DFT results

formula & symmetry & case & theory & remark & result \\
\hline
Hf2MnPd9 & P4/mmm & - & DFT-r2SCAN & - & lattice parameter along the a axis 3.959 Å; lattice parameter c 11.88 Å \\
InFe2Hf3 & P4/mmm & neutral V_In, supercell size: 24 atoms, reference: pure elements & AM05 & doubtful: it includes the strain energy of another functional's geometry & ΔE_f 2.60 eV \\
GaBNP & Pmc21 & neutral N vacancy, 32-atom cell & r2SCAN+D3(BJ) & - & calculated largest energy gap near the Fermi level 0.709 eV; calculated energy separation between the highest filled and lowest empty states 0.000 eV \\
Au2ZnAl2 & Pmmn & - & PET-MAD-S 1.6 (machine-learned potential) & - & Voigt–Reuss–Hill shear modulus 33.52 GPa; modulus of elasticity (Hill average) 90.99 GPa; Poisson's ratio (Voigt–Reuss–Hill average) 0.357; v_L (polycrystal) 3.908 km s⁻¹; shear sound speed (polycrystalline) 1.841 km s⁻¹; θ_D from elastic constants 238.8 K \\
Sc3S2 & R-3c & (0001) surface plane, film 5.8 angstroms in thickness & DFT (LDA) & - & calculated energy gap 0.00 eV \\
Fe2K2Rb4O5 & Cm & - & DFT-r2SCAN & - & maximum local spin moment 3.254 μ_B \\
Al3PdCo2Zr3 & P31m & neutral Al_Zr, supercell size: 27 atoms & DFT-r2SCAN & - & DOS within ~0.4 eV of E_F 0.581 states/eV per atom \\
B5N3P2 & R3m & neutral V_N (site 3 of 3), supercell size: 40 atoms & DFT (LDA) & - & calculated energy separation between the highest filled and lowest empty states 0.000 eV \\
ZrHf5C4N2 & P3m1 & - & optB88-vdW & - & DOS within ~0.4 eV of E_F 0.171 states/eV per atom \\
ZnNiHf2N & P4/nmm & (100) surface plane, film 10.2 angstroms in thickness & SevenNet-0 (machine-learned potential) & - & surface energy 1.13 J/m^2 \\
SnPd6Te2 & P-62m & (10-10) surface plane, film 12.9 angstroms in thickness & DFT-r2SCAN & doubtful: it includes the strain energy of another functional's geometry & surface energy 0.66 J/m^2 \\
In6Pd5 & C2/m & neutral V_Pd (site 2 of 3), in the palladium-rich limit, using a cell of 33 atoms & r2SCAN+D3(BJ)-ATM & - & ΔE_f 1.17 eV \\
CsCl-type RhIn & Pm-3m & Pb substituting for In, 1 in 16 & mBEEF & - & DOS within ~0.4 eV of E_F 0.544 states/eV per atom \\
Al2Zn3Mg2 & C2/m & (010) surface plane, film 10.2 angstroms in thickness & r2SCAN+D4 & - & surface energy 1.07 J/m^2 \\
Pt9YMg2 & P4/mmm & In_Mg, sublattice concentration 1/4 & r2SCAN+SOC & - & DOS within ~0.4 eV of E_F 0.721 states/eV per atom \\
Pd4FeZr & F-43m & - & DFT (LDA) & - & DOS within ~0.4 eV of E_F 1.095 states/eV per atom; degree of spin polarisation around E_F -60.33 %; maximum local spin moment 3.146 μ_B \\